Simulation summary

At the PET-OMat-S (machine-learned potential) level, TaMoV2C2 [Pm] shows a cell volume per atom of 12.1 Å3/atom.

At the PET-OMat-S (machine-learned potential) level, CoNiSi2 [Pmn2_1] (2 + 2 superlattice) shows a cell volume per atom of 11.9 Å3/atom.

According to GGA-PBEsol, FeCo2Ir2ZnGa2 [P4mm] (1 + 1 superlattice) has a cell volume per atom of 12.4 Å3/atom.

According to GGA-PBEsol, NbVRu3Ge2 [R3m] (2 + 2 superlattice) has a cell volume per atom of 14.9 Å3/atom.